Computed values

crystal; functional; remark; terrace migration energy for hopping, upper terrace [eV]; migration barrier along the step bottom, by hopping [eV]; downhill hopping barrier across the step, from the upper edge [eV]; E_ES (hopping), descent saddle relative to terrace saddle [eV]; descent saddle-point energy for the exchange mechanism, relative to the upper-edge adsorption site [eV]; E_ES (exchange), descent saddle relative to terrace saddle [eV]
a single Cu adatom at a close-packed step, with Sn in every second site of its edge, of Cu(100); RPBE; "the same calculation in r2SCAN+rVV10 missed its lab check on barriers; the adatom is metastable, as it's lower once it enters or rearranges the surface; the added element's arrangement is assumed"; 0.510; 0.334; 0.629; 0.198; 0.255; -0.176